Simulation summary

Compound	Theory	Nearest-neighbor distance from adsorbate Ir to surface Ir [Å]	Minimum bond length from adsorbed-species carbon to surface iridium [Å]	Longest Ir–C bond in the adsorbed species [Å]	Longest C–H bond in the adsorbed species [Å]	Length of the C–C bond in the adsorbed state [Å]
Ir(CH₂CHCH)(ads) on Ir(111)	rev-vdW-DF2	2.51	2.03	2.28	1.10	1.44